Compound, Symmetry, Functional, net spin moment [μ_B/atom]
Sc4SiTe3, P63/mmc, r²SCAN, 0.00
BaAlBO4, C2, r²SCAN, 0.00